Task: estimate the DFT-HSE06 result for Ac3Fe2Ga2NdO12 (R32) (remark: 4f levels left out).
Answer: calculated energy band gap 3.95 eV

Task: estimate the DFT-r2SCAN result for MnRh2SbZn (I4/mmm).
Answer: shear modulus 50 GPa and E-modulus 132 GPa

Q: What does r²SCAN+rVV10 give for AsO5Sb(010) (P212121)?
A: The ionization potential (semilocal DFT) is 9.79 eV and the E_vac − E_CBM (semilocal DFT) is 6.89 eV.

Q: What does DFT-r2SCAN give for interstitial H in Sm12ScPd11AgSn11 (Amm2) (remark: 4f moments left out)?
A: The E_bind (single H interstitial) is 0.97 eV, the relaxation volume of one H interstitial is 0.0 Å3 and the ΔM_tot of the cell on adding one H atom is 0.00 μ_B.

Q: What does r²SCAN+rVV10 give for Ba2O6PtTi (Fm-3m)?
A: The density ρ is 7.98 g cm⁻³, the formation energy ΔEcp relative to the most competing phases is 6 meV per atom and the atomization energy per atom is 5.87 eV per atom.

Q: What does DFT-r2SCAN give for Al2O6Se(100) (P42/mnm)?
A: The E_surf is 1.25 J/m².

Measurements on Ti8O15 (P-1) find a formation enthalpy of -7105 kJ/mol (298 K).
Task: estimate the DFT-r2SCAN result for Ti8O15 (C2/m).
Answer: enthalpy of formation -3.30 eV per atom

Q: What does DFT-r2SCAN give for CuNi3O (Pm-3m)?
A: The magnetic moment per atom is 0.00 Bohr magnetons per atom.